Computed values

formula, system, functional, remark, base-10 logarithm of the uptake rate on W(110) relative to Si3N4 at 150 °C, base-10 logarithm of the uptake rate on W(110) relative to Si3N4 at 250 °C, base-10 logarithm of the uptake rate on W(110) relative to Si3N4 at 350 °C
bare W(110) surface versus an amorphous Si3N4 surface with 4.3 NH2 per nm² and 4.3 NH per nm², "initial uptake of tetrakis(ethylmethylamido)hafnium after the inhibitor acetylacetone (enol) (100 Pa; a layer with a one-molecule gap in each cell wherever it stays), P_prec = 10 Pa", transition-state theory on rev-vdW-DF2//r2SCAN+rVV10 (no better than guessing on published processes), "this method missed its lab check on sticking probabilities; first steps on ideal surfaces, not a film's selectivity; one patch of a glass that a learned potential made; the slab has a lower form; this approach missed its lab check on selectivity; uptake on W(110) is rough", -4.8, -4.3, -4.0